## Mg₂SiGeAs₄ (I4̄)
SG4 results
Debye temperature from elastic constants: 288.0 K

## Al₂Te₄Se (I4/m)
PET-OMAD-S (machine-learned potential) results
Debye temperature from elastic constants: 215.9 K

## InAl₅As₆ (C222)
PET-OMat-S+D3(BJ) (machine-learned potential) results
Debye temperature from elastic constants: 347.8 K

## MgHf2Ti (P4/mmm)
PBEsol results
Debye temperature from elastic constants: 267.1 K

## VRuCo2 (P4/mmm)
r2SCAN results
Debye temperature from elastic constants: 576.7 K

## Na₂SrBr₄ (C2/m)
PET-OMAD-S (machine-learned potential) results
Debye temperature from elastic constants: 132.9 K

## Li₆OTe₂ (P3̄m1)
PBEsol results
Debye temperature from elastic constants: 326.5 K

## SnSi₂Ge₃ (P3m1)
PBEsol results
Debye temperature from elastic constants: 345.8 K

## NbMo2C (Cmcm)
PBEsol results
Debye temperature from elastic constants: 508.6 K

## NaLiTiF6 (P312)
PET-MAD-S 1.6 (machine-learned potential) results
Debye temperature from elastic constants: 461.7 K

## Ta₃Pt₄Cu (Pmmm)
HISS results
Debye temperature from elastic constants: 317.4 K

## SrCu₂S₂ (I4/mmm)
PBEsol results
Debye temperature from elastic constants: 309.5 K

## CdZn₅S₄Se₂ (P3m1)
PBEsol results
Debye temperature from elastic constants: 294.0 K

## CsRbGeBr₄ (I4mm)
PBEsol results
Debye temperature from elastic constants: 141.1 K

## Ti₂Zr₄B₃C (C2)
PBEsol results
Debye temperature from elastic constants: 489.3 K

## Ge4TeSe3 (R3m)
PET-OMAD-S (machine-learned potential) results
Debye temperature from elastic constants: 227.4 K